Q: What does PBEsol+D3 give for LiInF$_{4}$ in Pbcn?
A: The computed lowest direct bandgap is 4.003 eV.

Q: What does PBEsol give for the (010) surface of Ba2CuO3 in Immm (4.1 Å film)?
A: The ⟨d$_{NN}$⟩ is 2.108 Å, the geometric slab thickness excluding atomic radii is 3.058 Å and the minimum nearest-neighbour distance is 1.860 Å.

Task: estimate the r2SCAN result for neutral W on the Al site in TaNb$_{2}$W$_{4}$Al in P4/mmm (32-site supercell).
Answer: average displacement of first-nearest-neighbor atoms away from the defect site -0.044 Å and greatest distance moved by any host atom 0.064 Å

Q: What does r2SCAN give for Cl substituting for Se (next to 1 Pt and 2 Zr) in a sheet of ZrPtS2Se2 (25% Cl) (remark: doubtful)?
A: The WF is 6.00 eV.

Q: What does PBE+D4 give for Cd substituting for In (next to 1 In and 3 Te) in In$_{3}$GaTe$_{2}$Se$_{2}$ in P3m1 (1 in every 12 substituted)?
A: The computed electronic gap between occupied and empty levels is 0.000 eV.

Q: What does PBEsol give for Ir substituting for Pt in Cs2PtC2 in P-3m1 (1 in 6) (remark: doubtful)?
A: The M$_{tot}$ per cell is 1 Bohr magnetons and the highest spin moment of any atom is 0.456 Bohr magnetons.

Q: What does PBE give for TaNbW$_{2}$CN$_{3}$ in P4mm?
A: The D(E) averaged from about 0.4 eV below to about 0.4 eV above E$_{F}$ is 0.370 states/eV per atom.

Q: What does LDA give for a sheet of Ga2TeSe in R3m (2 layers) (remark: doubtful)?
A: The electron affinity χ is 4.05 eV.

Q: What does PBEsol give for a slab model of the (110) surface of manganese(II) telluride (roughly 10 angstroms thick) (remark: not the ground state)?
A: The D(E) averaged from about 0.2 eV below to about 0.2 eV above E$_{F}$ is 0.775 states/eV per atom, the spin polarization ratio near the Fermi energy is -32.87 % and the highest spin moment of any atom is 3.973 Bohr magnetons.

Q: What does PET-OMat-S (machine-learned potential) give for PtNiGeSi in P2$_{1}$?
A: The formation energy is -0.32 eV/atom.

Q: What does PBE give for Cd substituting for Na (site 2 of 2) in Na$_{2}$TaNbO$_{6}$ in R3 (1 in every 6 substituted) (remark: doubtful)?
A: The M$_{tot}$ per cell is 0.188 Bohr magnetons and the highest spin moment of any atom is 0.067 Bohr magnetons.

Q: What does PET-MAD-S 1.6+D3(BJ) (machine-learned potential) give for Ga3Te2S in C2/m?
A: The bulk modulus B is 23 GPa.